Calculations on the (100) face of ordered In0.2Al0.8N (space group I-4, no. 82) (thickness t = 3.5 Å) with PET-OMat-S (machine-learned potential) yield a surface energy per unit area of 3.0 J/m^2.

With GGA-PBEsol, we obtain for Pb2RuLiO6 (space group P21/c, no. 14) a density of states within about 0.4 eV of the Fermi energy of 0.370 states/eV per atom, a spin polarization P close to the Fermi level of 9.36 % and a maximum local spin moment of 0.602 Bohr magnetons.

With LDA+U, we obtain for a sheet of CoBr2 (space group P-3m1) (1 layer) an EA of 4.8 eV.

Calculations on NaIBr2 (space group P63/mmc, no. 194) with HSE yield an E_form of -1.0 eV/atom.

Calculations on LiCsSe (space group P21/m, no. 11) with PET-MAD-S 1.6 (machine-learned potential) yield an average volume per atom of 39 Å^3/atom.

Calculations on SnSr2S3 (space group C2/c, no. 15) with PET-OMat-S (machine-learned potential) yield an average volume per atom of 27 Å^3/atom.

Calculations on a Si-for-Ge substitution in Al3CuZr3Ge2 (space group P-62m, no. 189) (substituted fraction x = 1/6) with r²SCAN yield a density of states within about 0.4 eV of the Fermi energy of 0.335 states/eV per atom.

With HSE, we obtain for a film with its surfaces parallel to the (010) planes of YLuO4 (roughly 7 angstroms thick, using the ordered phase's crystallographic axes, outermost lutetium atoms replaced by dysprosium) a maximum local spin moment of 4.908 Bohr magnetons.

Calculations on a neutral Si-on-Ge antisite defect (next to 4 Si) in ordered Sn0.375Ge0.25Si0.375 (space group P3m1, no. 156) (32-site supercell, all Δμ = 0 relative to the elemental phases) with SevenNet-l3i5 (machine-learned potential) yield a defect formation enthalpy ΔHf of 0.1 eV.

With GGA-PBEsol, we obtain for a neutral Ag-on-Y antisite defect in Ag5Y (space group F-43m, no. 216) (24-site supercell) a density of states within about 0.4 eV of the Fermi energy of 0.439 states/eV per atom.

With r²SCAN, we obtain for a neutral Ru-on-Al antisite defect (next to 6 Al, 2 Cu and 6 Ru) in Al4CuRu4Nb (space group Amm2, no. 38) (40-site supercell) a density of states within about 0.4 eV of the Fermi energy of 0.350 states/eV per atom.

With GGA-PBEsol, we obtain for Rh2V5Ta (space group P-4m2, no. 115) a density of states within about 0.4 eV of the Fermi energy of 0.982 states/eV per atom.

With M08-HX, we obtain for a Sr-for-K substitution (6-fold site) in K3NO3 (space group I4cm, no. 108) (16.7% Sr substitution) (remark: doubtful) a calculated widest DOS gap near the Fermi level EF of 2.087 eV.

Calculations on a neutral H interstitial defect in Al4ZnO7 (space group C2/c, no. 15) (48-site supercell) with HSE yield a calculated widest DOS gap near the Fermi level EF of 5.540 eV and a calculated energy gap between occupied and unoccupied states of 0.000 eV.

With WC, we obtain for Mg4HgCdS4Se2 (space group Pm, no. 6) a hole conductivity effective mass (directional harmonic mean) of 0.360 mₑ and an alloy formation enthalpy from the R3m parent compounds HgMg2S2Se and CdMg2S2Se of -0.029 meV atom⁻¹.

With r²SCAN, we obtain for the (110) face of GaIn2Mg (space group I-4m2, no. 119) (thickness t = 8.8 Å) a work function Φ of 4.1 eV.